Calculated properties

Within DFT (r2SCAN), Sc23TaSe24S24 (P1) is found to have a bulk modulus of 59 GPa.